Task: estimate the r²SCAN+rVV10//rev-vdW-DF2 result for the Rh(PF₃)(a) → Rh(a) + PF₃(a) step on the Rh(111) slab with a pre-existing P adlayer of 6.0 atoms per nm² (lateral cell area: 1.01 nm²) (remark: the same calculation in rev-vdW-DF2 missed its lab check on clean surfaces' barriers; the barrier may be too high, as the path starts above the reactants' lowest state; the slab's lower magnetic state isn't used; the clean surface's value is doubtful).
Answer: energy of the transition state less that on the clean surface, both relative to the gas -0.60 eV

Task: estimate the hybrid DFT (HSE06) result for Pt on Si's site in 4H-SiC (space group P63mc) (4H polytype, charge -1, spin 3/2, on the hexagonal site of Si, about C3v symmetry, nucleus: Pt with 4 C at 2.07 to 2.09 Å, part of the defect and with the most spin).
Answer: net spin on the atom (in its Voronoi cell) 1.064 electrons, net s spin on the atom (in its PAW sphere) -0.002 electrons, net p spin on the atom (in its PAW sphere) 0.079 electrons and net d spin on the atom (in its PAW sphere) 0.699 electrons

Task: estimate the PBE0-D3(BJ)/SMD//B3LYP-D4 result for the aqueous cleavage of the Al-N bond of Al(OH)F(H2O)-NHAl(OH)2(H2O) (a cluster model of AlN) by acid hydrolysis with H3O⁺ (3 further explicit waters, etchant at 1 mol/L, hydrolysis) (remark: this method missed its lab check; the change with temperature is unreliable; the metal has fewer neighbors than in many solids, so may react far more easily than its film; the metal may hold too few waters; ωB97M-V's barriers on metals are below measured ones; forms with a further bridge, which can be much lower, were left out).
Answer: log10 of the Eyring rate per bond in s⁻¹ (80 °C, 1 mol/L of etchant) 3.0 and log10 of the Eyring rate per bond in s⁻¹ (160 °C, 1 mol/L of etchant) 4.7

Q: What does harmonic transition-state theory on optB88-vdW//rev-vdW-DF2 give for the reaction Ir(MeCp)(chd)* → Ir(cyclo[C(CH2)CHCHCHCH])(chd)* + H* on Ir(100) (chd: 1,3-cyclohexadiene) (remark: the same calculation in rev-vdW-DF2 missed its lab check on barriers; an adsorbate's ring lies on the surface, and has nearly left its metal)?
A: The log10 of the forward rate constant in s⁻¹ (200 °C) is 5.0, the log10 of the forward rate constant in s⁻¹ (300 °C) is 6.3, the log10 of the forward rate constant in s⁻¹ (400 °C) is 7.3 and the log10 of the backward rate constant in s⁻¹ (300 °C, per site at unit coverages) is -6.5.